binary-encounter-Bethe (BEB) theory on G0W0 levels//ωB97X-D3(BJ) run on gaseous MgS, name: magnesium monosulfide (remark: not checked against measurements) finished: total electron-impact ionization cross section at 50 eV = 10.2 Å², total electron-impact ionization cross section at 70 eV = 9.53 Å², total electron-impact ionization cross section at 100 eV = 8.37 Å², total electron-impact ionization cross section at 200 eV = 5.76 Å², total electron-impact ionization cross section at 500 eV = 3.04 Å², total electron-impact ionization cross section at 1000 eV = 1.76 Å²
binary-encounter-Bethe (BEB) theory on G0W0 levels//ωB97X-D3(BJ) run on gaseous Al(C5Me5)Me, name: methyl(pentamethylcyclopentadienyl)aluminium (remark: not checked against measurements) finished: total electron-impact ionization cross section at 50 eV = 33.0 Å², total electron-impact ionization cross section at 70 eV = 34.1 Å², total electron-impact ionization cross section at 100 eV = 32.6 Å², total electron-impact ionization cross section at 200 eV = 25.2 Å², total electron-impact ionization cross section at 500 eV = 14.4 Å², total electron-impact ionization cross section at 1000 eV = 8.68 Å²
binary-encounter-Bethe (BEB) theory on G0W0 levels//ωB97X-D3(BJ) run on gaseous RhCp(PH3), name: (cyclopentadienyl)(phosphine)rhodium (remark: not checked against measurements; a ground state's spin is unsure) finished: total electron-impact ionization cross section at 50 eV = 25.0 Å², total electron-impact ionization cross section at 70 eV = 25.8 Å², total electron-impact ionization cross section at 100 eV = 24.7 Å², total electron-impact ionization cross section at 200 eV = 19.3 Å², total electron-impact ionization cross section at 500 eV = 11.2 Å², total electron-impact ionization cross section at 1000 eV = 6.78 Å²
binary-encounter-Bethe (BEB) theory on G0W0 levels//ωB97X-D3(BJ) run on gaseous Ru(EtCp)(CO), name: carbonyl(ethylcyclopentadienyl)ruthenium (remark: not checked against measurements) finished: total electron-impact ionization cross section at 50 eV = 27.2 Å², total electron-impact ionization cross section at 70 eV = 28.6 Å², total electron-impact ionization cross section at 100 eV = 27.8 Å², total electron-impact ionization cross section at 200 eV = 22.1 Å², total electron-impact ionization cross section at 500 eV = 13.1 Å², total electron-impact ionization cross section at 1000 eV = 7.93 Å²
binary-encounter-Bethe (BEB) theory on G0W0 levels//ωB97X-D3(BJ) run on gaseous Ti(OH)3, name: trihydroxotitanium (remark: not checked against measurements) finished: total electron-impact ionization cross section at 50 eV = 9.17 Å², total electron-impact ionization cross section at 70 eV = 10.1 Å², total electron-impact ionization cross section at 100 eV = 10.3 Å², total electron-impact ionization cross section at 200 eV = 8.73 Å², total electron-impact ionization cross section at 500 eV = 5.44 Å², total electron-impact ionization cross section at 1000 eV = 3.38 Å²
binary-encounter-Bethe (BEB) theory on G0W0 levels//ωB97X-D3(BJ) run on gaseous Zr(NMe2), name: (dimethylamido)zirconium (remark: not checked against measurements; a ground state's spin is unsure) finished: total electron-impact ionization cross section at 50 eV = 15.9 Å², total electron-impact ionization cross section at 70 eV = 15.9 Å², total electron-impact ionization cross section at 100 eV = 14.9 Å², total electron-impact ionization cross section at 200 eV = 11.3 Å², total electron-impact ionization cross section at 500 eV = 6.44 Å², total electron-impact ionization cross section at 1000 eV = 3.87 Å²
binary-encounter-Bethe (BEB) theory on G0W0 levels//ωB97X-D3(BJ) run on gaseous ZrCp(OH)2, name: (cyclopentadienyl)dihydroxozirconium (remark: not checked against measurements) finished: total electron-impact ionization cross section at 50 eV = 20.7 Å², total electron-impact ionization cross section at 70 eV = 21.8 Å², total electron-impact ionization cross section at 100 eV = 21.2 Å², total electron-impact ionization cross section at 200 eV = 16.9 Å², total electron-impact ionization cross section at 500 eV = 10.0 Å², total electron-impact ionization cross section at 1000 eV = 6.09 Å²
binary-encounter-Bethe (BEB) theory on G0W0 levels//ωB97X-D3(BJ) run on gaseous SiMe2(NEt2), name: (diethylamido)dimethylsilicon (remark: not checked against measurements) finished: total electron-impact ionization cross section at 50 eV = 23.7 Å², total electron-impact ionization cross section at 70 eV = 24.7 Å², total electron-impact ionization cross section at 100 eV = 23.8 Å², total electron-impact ionization cross section at 200 eV = 18.5 Å², total electron-impact ionization cross section at 500 eV = 10.6 Å², total electron-impact ionization cross section at 1000 eV = 6.40 Å²
binary-encounter-Bethe (BEB) theory on G0W0 levels//ωB97X-D3(BJ) run on gaseous Sn(OEt), name: ethoxotin (remark: not checked against measurements) finished: total electron-impact ionization cross section at 50 eV = 12.1 Å², total electron-impact ionization cross section at 70 eV = 12.4 Å², total electron-impact ionization cross section at 100 eV = 11.8 Å², total electron-impact ionization cross section at 200 eV = 9.13 Å², total electron-impact ionization cross section at 500 eV = 5.26 Å², total electron-impact ionization cross section at 1000 eV = 3.17 Å²
binary-encounter-Bethe (BEB) theory on G0W0 levels//ωB97X-D3(BJ) run on gaseous ZrCpBr, name: bromo(cyclopentadienyl)zirconium (remark: not checked against measurements) finished: total electron-impact ionization cross section at 50 eV = 21.8 Å², total electron-impact ionization cross section at 70 eV = 22.2 Å², total electron-impact ionization cross section at 100 eV = 21.0 Å², total electron-impact ionization cross section at 200 eV = 16.1 Å², total electron-impact ionization cross section at 500 eV = 9.22 Å², total electron-impact ionization cross section at 1000 eV = 5.53 Å²
binary-encounter-Bethe (BEB) theory on G0W0 levels//ωB97X-D3(BJ) run on gaseous YCp2(SiH3), name: bis(cyclopentadienyl)(silyl)yttrium (remark: not checked against measurements) finished: total electron-impact ionization cross section at 50 eV = 33.0 Å², total electron-impact ionization cross section at 70 eV = 34.0 Å², total electron-impact ionization cross section at 100 eV = 32.3 Å², total electron-impact ionization cross section at 200 eV = 24.9 Å², total electron-impact ionization cross section at 500 eV = 14.3 Å², total electron-impact ionization cross section at 1000 eV = 8.60 Å²
binary-encounter-Bethe (BEB) theory on G0W0 levels//ωB97X-D3(BJ) run on gaseous LuF2, name: lutetium difluoride (remark: not checked against measurements) finished: total electron-impact ionization cross section at 50 eV = 5.84 Å², total electron-impact ionization cross section at 70 eV = 6.55 Å², total electron-impact ionization cross section at 100 eV = 6.87 Å², total electron-impact ionization cross section at 200 eV = 6.36 Å², total electron-impact ionization cross section at 500 eV = 4.55 Å², total electron-impact ionization cross section at 1000 eV = 3.13 Å²
binary-encounter-Bethe (BEB) theory on G0W0 levels//ωB97X-D3(BJ) run on gaseous Mg(OAc), name: (acetato)magnesium (remark: not checked against measurements) finished: total electron-impact ionization cross section at 50 eV = 10.1 Å², total electron-impact ionization cross section at 70 eV = 10.6 Å², total electron-impact ionization cross section at 100 eV = 10.4 Å², total electron-impact ionization cross section at 200 eV = 8.36 Å², total electron-impact ionization cross section at 500 eV = 4.99 Å², total electron-impact ionization cross section at 1000 eV = 3.05 Å²
binary-encounter-Bethe (BEB) theory on G0W0 levels//ωB97X-D3(BJ) run on gaseous Ti(NH2)(NMe2), name: amido(dimethylamido)titanium (remark: not checked against measurements; a structure keeps a stray imaginary mode) finished: total electron-impact ionization cross section at 50 eV = 16.1 Å², total electron-impact ionization cross section at 70 eV = 16.8 Å², total electron-impact ionization cross section at 100 eV = 16.3 Å², total electron-impact ionization cross section at 200 eV = 13.0 Å², total electron-impact ionization cross section at 500 eV = 7.66 Å², total electron-impact ionization cross section at 1000 eV = 4.65 Å²
binary-encounter-Bethe (BEB) theory on G0W0 levels//ωB97X-D3(BJ) run on gaseous SrCp, name: (cyclopentadienyl)strontium (remark: not checked against measurements) finished: total electron-impact ionization cross section at 50 eV = 17.4 Å², total electron-impact ionization cross section at 70 eV = 17.2 Å², total electron-impact ionization cross section at 100 eV = 16.0 Å², total electron-impact ionization cross section at 200 eV = 11.9 Å², total electron-impact ionization cross section at 500 eV = 6.72 Å², total electron-impact ionization cross section at 1000 eV = 4.01 Å²
binary-encounter-Bethe (BEB) theory on G0W0 levels//ωB97X-D3(BJ) run on gaseous InMe(NEt2), name: (diethylamido)(methyl)indium (remark: not checked against measurements) finished: total electron-impact ionization cross section at 50 eV = 22.0 Å², total electron-impact ionization cross section at 70 eV = 23.0 Å², total electron-impact ionization cross section at 100 eV = 22.3 Å², total electron-impact ionization cross section at 200 eV = 17.7 Å², total electron-impact ionization cross section at 500 eV = 10.5 Å², total electron-impact ionization cross section at 1000 eV = 6.37 Å²
binary-encounter-Bethe (BEB) theory on G0W0 levels//ωB97X-D3(BJ) run on gaseous Ir(C5Me5), name: (pentamethylcyclopentadienyl)iridium (remark: not checked against measurements; a ground state's spin is unsure) finished: total electron-impact ionization cross section at 50 eV = 35.7 Å², total electron-impact ionization cross section at 70 eV = 36.8 Å², total electron-impact ionization cross section at 100 eV = 35.3 Å², total electron-impact ionization cross section at 200 eV = 27.5 Å², total electron-impact ionization cross section at 500 eV = 15.9 Å², total electron-impact ionization cross section at 1000 eV = 9.59 Å²
binary-encounter-Bethe (BEB) theory on G0W0 levels//ωB97X-D3(BJ) run on gaseous Hf(NH3), name: amminehafnium (remark: not checked against measurements) finished: total electron-impact ionization cross section at 50 eV = 13.3 Å², total electron-impact ionization cross section at 70 eV = 12.6 Å², total electron-impact ionization cross section at 100 eV = 11.4 Å², total electron-impact ionization cross section at 200 eV = 8.25 Å², total electron-impact ionization cross section at 500 eV = 4.57 Å², total electron-impact ionization cross section at 1000 eV = 2.71 Å²
binary-encounter-Bethe (BEB) theory on G0W0 levels//ωB97X-D3(BJ) run on gaseous YCl2, name: yttrium dichloride (remark: not checked against measurements) finished: total electron-impact ionization cross section at 50 eV = 12.1 Å², total electron-impact ionization cross section at 70 eV = 12.2 Å², total electron-impact ionization cross section at 100 eV = 11.5 Å², total electron-impact ionization cross section at 200 eV = 8.68 Å², total electron-impact ionization cross section at 500 eV = 4.91 Å², total electron-impact ionization cross section at 1000 eV = 2.93 Å²
binary-encounter-Bethe (BEB) theory on G0W0 levels//ωB97X-D3(BJ) run on gaseous Rh(acac)3, name: tris(acetylacetonato)rhodium (remark: not checked against measurements) finished: total electron-impact ionization cross section at 50 eV = 52.4 Å², total electron-impact ionization cross section at 70 eV = 56.0 Å², total electron-impact ionization cross section at 100 eV = 55.3 Å², total electron-impact ionization cross section at 200 eV = 44.9 Å², total electron-impact ionization cross section at 500 eV = 26.9 Å², total electron-impact ionization cross section at 1000 eV = 16.4 Å²
binary-encounter-Bethe (BEB) theory on G0W0 levels//ωB97X-D3(BJ) run on gaseous W(C6H6)(CO)2, name: (benzene)dicarbonyltungsten (remark: not checked against measurements) finished: total electron-impact ionization cross section at 50 eV = 26.6 Å², total electron-impact ionization cross section at 70 eV = 27.9 Å², total electron-impact ionization cross section at 100 eV = 27.1 Å², total electron-impact ionization cross section at 200 eV = 21.6 Å², total electron-impact ionization cross section at 500 eV = 12.7 Å², total electron-impact ionization cross section at 1000 eV = 7.72 Å²
binary-encounter-Bethe (BEB) theory on G0W0 levels//ωB97X-D3(BJ) run on gaseous SnH2(PH3), name: dihydrido(phosphine)tin (remark: not checked against measurements) finished: total electron-impact ionization cross section at 50 eV = 11.3 Å², total electron-impact ionization cross section at 70 eV = 10.9 Å², total electron-impact ionization cross section at 100 eV = 9.85 Å², total electron-impact ionization cross section at 200 eV = 7.01 Å², total electron-impact ionization cross section at 500 eV = 3.79 Å², total electron-impact ionization cross section at 1000 eV = 2.22 Å²
binary-encounter-Bethe (BEB) theory on G0W0 levels//ωB97X-D3(BJ) run on gaseous Ge(hmds), name: (bis(trimethylsilyl)amido)germanium (remark: not checked against measurements) finished: total electron-impact ionization cross section at 50 eV = 31.9 Å², total electron-impact ionization cross section at 70 eV = 32.8 Å², total electron-impact ionization cross section at 100 eV = 31.1 Å², total electron-impact ionization cross section at 200 eV = 23.7 Å², total electron-impact ionization cross section at 500 eV = 13.5 Å², total electron-impact ionization cross section at 1000 eV = 8.07 Å²
binary-encounter-Bethe (BEB) theory on G0W0 levels//ωB97X-D3(BJ) run on gaseous HfCp2F, name: bis(cyclopentadienyl)fluorohafnium (remark: not checked against measurements) finished: total electron-impact ionization cross section at 50 eV = 28.7 Å², total electron-impact ionization cross section at 70 eV = 30.1 Å², total electron-impact ionization cross section at 100 eV = 29.2 Å², total electron-impact ionization cross section at 200 eV = 23.2 Å², total electron-impact ionization cross section at 500 eV = 13.6 Å², total electron-impact ionization cross section at 1000 eV = 8.27 Å²